Within HSE06 ΔSCF on r²SCAN+rVV10 geometries, an S atom (in FS; bonded to F, and to Si of the surface) of reacted SF4 (split into FS (on Si) and 3 × F (on Si)) on clean Si(100)-p(2×2) surface with asymmetric dimers (adsorbed at an areal density of 0.85/nm²) (remark: its lab check passed, but had no case like this; other products may be lower; less sure, as electrons probably drifted into a level that the hole pulls down) is found to have a S 2p3/2 binding energy (referenced to the vacuum level of the adsorbate-free surface, calibrated to one measured line) of 168.21 eV.
Within transition-state theory on rev-vdW-DF2//r²SCAN+rVV10, the reaction RuCp2 → C10H9Ru* + H* (by C-H scission; RuCp2 = bis(cyclopentadienyl)ruthenium) at a full inhibitor layer of 3-hexyne (bound by hexyne → C6H9* + ½ H2; 3.2 per nm²) on Ru (0001), bare (at a gas pressure of 10 Pa, in a 1.57 nm² simulation cell) (remark: not checked against measurements; a higher saddle may lie on the way; assumes that the H is carried off; the inhibitors move aside, over an unknown barrier; with estimated vibrations) is found to have a common logarithm of the net per-site reaction rate in s⁻¹ at 150 °C, competition from other reactions ignored of -28.6, a common logarithm of the net per-site reaction rate in s⁻¹ at 250 °C, competition from other reactions ignored of -23.2 and a common logarithm of the net per-site reaction rate in s⁻¹ at 350 °C, competition from other reactions ignored of -19.5.
Within PBE0-D3(BJ) on r²SCAN+rVV10 geometries, the reaction Si-N + H2O → Si-OH + H-N of one molecule with one Si-N bond in Si40O40N18C10H14 model of amorphous SiOCN with 11 at.% hydrogen (for one 1.73 Å Si–N bond chosen for a low-energy transition state, attacked Si bonded to 2 O, 1 N and 1 C, leaving N bonded to 3 Si at 107° and 135° to that bond) (remark: barely checked against measurements; the glass is a bond-switching model; probably about 0.2 eV too low, to judge by coupled cluster on molecules; the attacked bond doesn't fully break) is found to have a transition state energy ETS (referenced to the free gas and pristine glass) of 0.45 eV and a transition-state energy above the molecule's lowest state beside the bond of 0.91 eV.
An ordered alloy with Si substituting for 1 of 8 N atoms in aluminum nitride (P6_3mc, hexagonal) (wurtzite phase, neutral Al8N7Si cell with P3m1 symmetry) was studied in r2SCAN, where its average lattice parameter a referred to the host unit cell equals 3.204 Å, its average lattice parameter c referred to the host unit cell equals 5.201 Å and its volume change per Si atom relative to the pure host equals 18.8 Å^3.